Computed values

As₅PSi₆, ultrathin sheet | PET-OMAD-S (machine-learned potential) | mixing enthalpy ΔH_mix with respect to SiP and SiAs in the same 2D structure 2.714 meV/atom
AsP₂Si₃, ultrathin sheet | PBE | mixing enthalpy ΔH_mix with respect to SiP and SiAs in the same 2D structure 4.874 meV/atom